AMSET in r²SCAN run on CaBe2P2 (P-3m1), temperature: 300, carriers: holes, doping: 19 finished: mobility of holes at 300 K by AMSET = 207 cm²/(V s), Seebeck coefficient with 10¹⁹ holes per cm³ at 300 K by AMSET = 236 μV/K
AMSET (r²SCAN's bands fitted to HSE06's, with spin-orbit coupling) run on BeLi₆O₄ (#50), temperature: 300, bands: hse06, carriers: holes, doping: 19 finished: mobility of holes at 300 K by AMSET = 4 cm²/(V s), mobility of holes at 300 K by AMSET along the second-best axis = 4 cm²/(V s), share of polar phonons in the pure crystal's scattering of holes at 300 K = 96 %, rate at which polar phonons scatter holes in the pure crystal at 300 K = 176.9 per ps, mobility with 10¹⁹ holes per cm³ at 300 K by AMSET = 4 cm²/(V s), conductivity with 10¹⁹ holes per cm³ at 300 K by AMSET = 7 S/cm
AMSET in r²SCAN run on ThLi₂N₂ (#164), temperature: 300, carriers: holes, doping: 19 finished: mobility of holes at 300 K by AMSET = 63 cm²/(V s), Seebeck coefficient with 10¹⁹ holes per cm³ at 300 K by AMSET = 286 μV/K, peak power factor with holes at 300 K by AMSET = 13.1 μW/(cm K²)
AMSET in r²SCAN with spin-orbit coupling run on HoKS₂ (#166), temperature: 300, carriers: holes, doping: 19 finished: mobility of holes at 300 K by AMSET = 16 cm²/(V s), Seebeck coefficient with 10¹⁹ holes per cm³ at 300 K by AMSET = 273 μV/K
AMSET (r²SCAN's bands fitted to HSE06's, with spin-orbit coupling) run on PdTaCu₃Te₄ (#215), temperature: 300, bands: hse06, carriers: holes, doping: 19 finished: mobility of holes at 300 K by AMSET = 248 cm²/(V s), mobility of holes at 300 K by AMSET along the second-best axis = 248 cm²/(V s), share of polar phonons in the pure crystal's scattering of holes at 300 K = 94 %, rate at which polar phonons scatter holes in the pure crystal at 300 K = 9.1 per ps, mobility with 10¹⁹ holes per cm³ at 300 K by AMSET = 163 cm²/(V s), conductivity with 10¹⁹ holes per cm³ at 300 K by AMSET = 261 S/cm
AMSET in r²SCAN with spin-orbit coupling run on LuHI2 (R3m), temperature: 300, carriers: holes, doping: 19 finished: mobility of holes at 300 K by AMSET = 15 cm²/(V s), Seebeck coefficient with 10¹⁹ holes per cm³ at 300 K by AMSET = 341 μV/K
AMSET in r²SCAN run on tetragonal perovskite lead titanate, temperature: 300, carriers: holes, doping: 19 finished: mobility of holes at 300 K by AMSET = 47 cm²/(V s), Seebeck coefficient with 10¹⁹ holes per cm³ at 300 K by AMSET = 238 μV/K, peak power factor with holes at 300 K by AMSET = 12.3 μW/(cm K²)